DFT results

Task: estimate the DFT-HSE06 result for substitutional Se on the Ge site (SeGe) in chalcopyrite zinc germanium diphosphide (25% Se-doped).
Answer: computed widest DOS gap near the Fermi level E_F 0.292 eV and computed HOMO-LUMO gap 0.292 eV
In experiments on undoped ZnGeP2 (chalcopyrite, I-42d), the band gap is 2.2 eV (0 K, direct).

Q: What does r2SCAN-L give for a neutral Pd-on-Zn antisite in MgPd2Zn (P4/mmm) (32-atom cell)?
A: The density of states within about 0.4 eV of the Fermi energy is 0.266 states/eV per atom.